{"compound": "rhombohedral GeHfO3", "space_group": "R3m", "system": "zirconium-for-hafnium substitution (Zr(Hf)), 1 in 9", "method": "DFT-PBEsol", "lattice constant a [Å]": 5.769, "lattice constant c [Å]": 7.275, "mean distance from the doped site to its 6 nearest neighbours [Å]": 2.110, "change in volume per atom [%]": 0.199}
{"compound": "TiPt4Ni3Si8", "space_group": "Pm", "system": "Au substituting for Pt (site 2 of 4), 1 in 8", "method": "PET-OMat-S (machine-learned potential)", "substitution energy [eV]": 1.5}
{"compound": "rhombohedral Ba2PdGe", "space_group": "R3m", "method": "vdW-DF3-opt1", "remark": "doubtful: it includes the strain energy of another functional's geometry", "formation energy [eV per atom]": -0.6}
{"compound": "Ca3Mg4", "space_group": "I4/mmm", "system": "(101) surface, 3.7 Å film", "method": "DFT-PBEsol", "work function [eV]": 3.0}
{"compound": "YMn2Si2", "space_group": "I4/mmm", "method": "DFT-PBEsol", "volume [Å³ per atom]": 15}
{"compound": "tetragonal ordered Mg0.2Zn0.8Pt", "space_group": "P4/mmm", "system": "(1 1 0) facet, 8.1 Å film", "method": "WC", "computed band gap [eV]": 0.0}
{"compound": "tetragonal Ca5AuZn4", "space_group": "P4/mmm", "system": "(1 1 0) facet, 7.6 Å film", "method": "r²SCAN+D3(BJ)-ATM", "work function [eV]": 3.0}
{"compound": "rhombohedral CaAl2As2", "space_group": "R-3m", "system": "neutral arsenic-on-aluminum antisite (As(Al)), 65-atom cell, from the pure elements", "method": "DFT-PBEsol", "formation energy [eV]": 1.7}
{"compound": "rhombohedral TaNb2WS8", "space_group": "R3m", "system": "selenium-for-sulfur substitution (Se(S)) (site 5 of 8), 1 in 24", "method": "rVV10", "substitution energy [eV]": 0.7}
{"compound": "monoclinic Cd2TaNbO7", "space_group": "Cm", "method": "DFT-r2SCAN", "density [g/cm³]": 5.934, "mean distance to the nearest neighbour [Å]": 1.929, "lattice constant a [Å]": 6.788, "lattice constant b [Å]": 9.369, "lattice constant c [Å]": 5.467, "β of the conventional cell [°]": 100.6}
{"compound": "WMoPt2", "space_group": "P4/mmm", "system": "Zn substituting for Pt, 1 in 16", "method": "DFT-r2SCAN", "lattice constant a [Å]": 3.830, "lattice constant c [Å]": 4.140, "mean distance from the doped site to its 12 nearest neighbours [Å]": 2.774, "change in volume per atom [%]": -0.232}
{"compound": "triclinic CsVSSe2", "space_group": "P-1", "system": "(0 1 0) facet, 13.1 Å film", "method": "DFT-HSE06", "computed band gap [eV]": 1.9}
{"compound": "orthorhombic Li2SiO3", "space_group": "Cmc21", "method": "WC", "remark": "doubtful: it includes the strain energy of another functional's geometry", "formation energy [eV per atom]": -2.6, "observed": "formation enthalpy = -1648.1 kJ/mol (298 K)"}
{"compound": "cubic Nb2VMo", "space_group": "Fm-3m", "system": "(1 1 0) facet, 11.2 Å film", "method": "DFT-PBEsol", "surface energy [J/m²]": 2.6}
{"compound": "Cu2InAlTe4", "space_group": "I-42m", "system": "Ag substituting for Cu, 6.25% Ag", "method": "DD-r²SCANH", "remark": "doubtful: differences from other cells or methods may come from unequal k-meshes, smearings or other settings", "computed widest gap near the Fermi level [eV]": 1.178, "computed gap between filled and empty levels [eV]": 1.178}
{"compound": "tetragonal YbRhIn5", "space_group": "P4/mmm", "system": "neutral rhodium-site vacancy (V(Rh)), 28-atom cell, from the pure elements", "method": "MACE-MPA-0 (machine-learned potential)", "formation energy [eV]": 1.6}
{"compound": "monoclinic double perovskite Sr2InNbO6", "system": "(0 1 0) facet, 8.6 Å film", "method": "DFT-HSE06", "computed smallest direct gap [eV]": 3.965}
{"compound": "monoclinic ordered GaTe0.125Se0.625S0.25", "space_group": "Pm", "system": "neutral sulfur-site vacancy (V(S)) (site 2 of 2), 32-atom cell, from the pure elements", "method": "DFT (LDA)", "remark": "doubtful: it includes the strain energy of another functional's geometry", "formation energy [eV]": 3.2}
{"compound": "Hf2Zr3Se10", "space_group": "C2/m", "system": "sheet, 1 layer", "method": "r²SCAN+D3(BJ)", "ionization energy [eV]": 5.9}
{"compound": "rhombohedral ordered In0.2Al0.8As0.2Sb0.8", "space_group": "R3m", "system": "neutral aluminum-on-arsenic antisite (Al(As)), 70-atom cell, from the pure elements", "method": "DFT-r2SCAN", "remark": "doubtful", "formation energy [eV]": 2.7}
{"compound": "A15 Mo3Ir", "method": "DFT-r2SCAN", "lattice constant a [Å]": 4.974, "density [g/cm³]": 12.96, "mean distance to the nearest neighbour [Å]": 2.560, "mean distance from Ir to its 12 nearest neighbours [Å]": 2.780, "observed": "a = 4.968 Å (A15)"}
{"compound": "tetragonal ordered HgS0.4Te0.6", "space_group": "I-4m2", "system": "(1 0 0) facet, 4.4 Å film", "method": "rMS-RPBEl", "remark": "doubtful: the cells may differ in a second way, such as a distortion that only some of them made, so their differences needn't come from the stated change", "ionization energy [eV]": 4.9}
{"compound": "NiAs-type TiSe", "space_group": "P63/mmc", "method": "optB88-vdW", "density of states within about 0.4 eV of the Fermi level [states/eV per atom]": 0.738}
{"compound": "SrSn2Te3", "space_group": "P-3m1", "method": "GLLB-SC", "computed smallest direct gap [eV]": 1.247}